We ran r2SCAN+D3(BJ)-ATM on Li3MoO3F3 in No. 146 and found that its mean atomic volume is 10.0 Å3/atom.
We ran rVV10 on As4S3O in No. 1 (-1.5% (001) biaxial strain) and found that its mean atomic volume is 22.3 Å3/atom.
We ran SevenNet-0 (machine-learned potential) on Ti2PtPdCu2Al2 in No. 115 (remark: doubtful: it relaxed to a cell whose proportions differ from the given one's by over 8%; without LO-TO splitting) and found that its highest phonon wavenumber at q = 0 (without LO–TO splitting) is 270 cm^-1.
We ran HSE06 on Ba2RuBO6 in No. 225 (remark: not the ground state) and found that its formation energy from the elements is -1.57 eV atom⁻¹.
We ran LDA (VWN) on BaBi2Se4 in No. 166 (keeping the BaBi2S4 lattice) and found that its computed E_gap is 0.43 eV.
We ran WC on NaAg2InCl6 in R3 and found that its Voigt–Reuss–Hill shear modulus is 7.17 GPa, its Young's modulus E in the Hill approximation is 20.18 GPa, its single-crystal elastic constant C11 is 53.72 GPa, its single-crystal elastic constant C12 is 41.02 GPa and its single-crystal elastic constant C13 is 29.11 GPa.
When AgAl4 in C2/m is calculated with rVV10, the computed E_gap is 0.00 eV.
When Hf6PtAl2 in No. 189 (-3% (11-20) biaxial strain) is calculated with r2SCAN, the mean atomic volume is 19.4 Å3/atom.